Simulation summary

Zn$_4$S$_3$Te (space group No. 38) | HSE | computed widest gap near the Fermi level 1.644 eV | computed gap between filled and empty levels 1.644 eV
Sn$_4$NiLa$_2$ (space group No. 38), (110) surface plane, slab thickness = 6.4 Å | GGA-PBEsol | density of states within about 0.2 eV of the Fermi level 0.452 states/eV per atom